- MgNiCo2O6 in P-1, triclinic: r2SCAN+U net magnetization 0.00 μ_B/atom
- Sc5Fe2Te2 in Cmcm, orthorhombic: r2SCAN calculated band gap with SOC 0.00 eV
- Y4Pd2Ag in R-3m: r2SCAN EFG tensor eigenvalue V_zz for Pd 0.76 ×10²¹ V/m², η of the EFG at Pd 0.00, absolute value of eQV_zz/h at the palladium nucleus 12.1 MHz, highest pure quadrupole resonance frequency of palladium 3.62 MHz, EFG tensor eigenvalue V_zz for Ag 0.18 ×10²¹ V/m², η of the EFG at Ag 0.00
- Ag3Sc3ZrS8 in R-3m, rhombohedral: HSE06 calculated smallest direct band-gap energy E_g,dir 2.27 eV, calculated band gap with SOC 2.14 eV
- ScMnSn in P-62m, hexagonal: r2SCAN bare plasma frequency ω_pl 1.16 eV, √⟨v_F²⟩ 1.28 ×10⁵ m/s, ρ_0λ product 50.1 ×10⁻¹⁶ Ω m², minimum plasma frequency 0.66 eV, Drude plasma energy (maximum over directions) 1.78 eV, ρ_0λ along the best axis 22.1 ×10⁻¹⁶ Ω m²
- LiPtBe4 in F-43m, cubic: r2SCAN average Li Bader charge 0.84 e, average Pt Bader charge -3.45 e, average Be Bader charge 1.45 e
- Ag2BiSbS4 in Imma, orthorhombic: r2SCAN average volume of silver atoms by Bader partitioning 18.9 Å³, average volume of bismuth atoms by Bader partitioning 21.4 Å³, average volume of antimony atoms by Bader partitioning 20.3 Å³, average volume of sulfur atoms by Bader partitioning 23.8 Å³
- NaTi2(AsO4)3 in R-3c: HSE06 calculated band gap 4.33 eV
- Ti2PtAu in P4/mmm, tetragonal: r2SCAN imaginary dielectric function ε_2 (interband only) at 0.5 eV 67, imaginary dielectric function ε_2 (interband only) at 0.75 eV 40, imaginary dielectric function ε_2 (interband only) at 1 eV 28, imaginary dielectric function ε_2 (interband only) at 1.25 eV 29, imaginary dielectric function ε_2 (interband only) at 1.5 eV 23, imaginary dielectric function ε_2 (interband only) at 2 eV 17
- RbBiCu2F8 in I422, tetragonal: r2SCAN electron DOS effective mass 9.9 mₑ, electron effective density of states (Nc) at room temperature 7.8e+20 cm^-3, E(next same-spin CB) − E(lowest CB) 0.00 eV, effective mass (holes) 7.2 mₑ, m_dh* 9.2 mₑ, effective density of states at the valence band edge at room temperature 7e+20 cm^-3
- ScZrAg in Cmcm: r2SCAN absolute value of eQV_zz/h at the zirconium nucleus 31.6 MHz, highest pure quadrupole resonance frequency of zirconium 9.10 MHz, EFG tensor eigenvalue V_zz for Ag -1.92 ×10²¹ V/m², η of the EFG at Ag 0.15
- CuPt2Se4 in Fd-3m, cubic: r2SCAN volume 20.6 Å^3/atom
- La3Rh7Sb4 in C2/m, monoclinic: r2SCAN average volume of lanthanum atoms by Bader partitioning 20.4 Å³, average volume of rhodium atoms by Bader partitioning 19.5 Å³, average volume of antimony atoms by Bader partitioning 21.6 Å³
- LiGdNiGe in F-43m, cubic: r2SCAN calculated band gap 0.69 eV
- Mn3B in Cmcm: r2SCAN volume 10.8 Å^3/atom
- ZrCo5Si3 in P63/m: r2SCAN average Zr Bader charge 1.75 e, average Co Bader charge -0.47 e, average Si Bader charge 0.20 e